Simulation summary

* rock-salt InN (#225): r2SCAN a 4.662 angstrom
* LaRh2Zn5(010) (#71), thickness t = 3.7 Å: PET-MAD-S 1.6 (machine-learned potential) surface formation energy 1.15 J m⁻²
* ZrMo2B4 (#71): HSE06 calculated electronic band gap 0.00 eV
* Ti2Al(10-10) (#189), thickness t = 13.0 Å: LDA density of electronic states g(E) within roughly 0.2 eV on either side of the Fermi level 0.847 states/eV per atom